Relaxed structures from a DFT study of a free-standing 0.57 nm diameter [100] nanowire of W2N (I41/amd); 9 atoms per repeat

They can include metastable forms, forms that only their symmetry keeps from distorting, and reference structures, such as a clean host or a free molecule. Many lattices were held, and may come from another functional.

A wire (3 N and 6 W atoms), relaxed in PBEsol:
9
Lattice="4.2964 0 0 0 15.6 0 0 -7.8 13.51" pbc="T F F"
N 0 2.578 4.843
W 0 4.564 5.048
W 2.148 2.823 5.095
W 2.148 4.706 6.619
N 0 5.678 6.706
W 0 2.677 6.952
W 2.148 2.726 8.359
W 0 4.679 8.402
N 2.148 4.668 8.772

A wire (3 N and 6 W atoms), relaxed in r2SCAN:
9
Lattice="4.2964 0 0 0 15.6 0 0 -7.8 13.51" pbc="T F F"
N 0 2.566 4.832
W 0 4.563 5.043
W 2.148 2.822 5.085
W 2.148 4.702 6.615
N 0 5.697 6.712
W 0 2.672 6.958
W 2.148 2.721 8.357
W 0 4.686 8.4
N 2.148 4.671 8.793

A wire (3 N and 6 W atoms, net moment 1 μB), relaxed in r2SCAN:
9
Lattice="4.2964 0 0 0 15.6 0 0 -7.8 13.51" pbc="T F F"
N 0 2.57 4.827
W 2.148 2.789 5.114
W 0 4.575 5.067
W 2.148 4.698 6.602
N 0 5.704 6.734
W 0 2.664 6.932
W 2.148 2.732 8.337
W 0 4.687 8.393
N 2.148 4.68 8.789
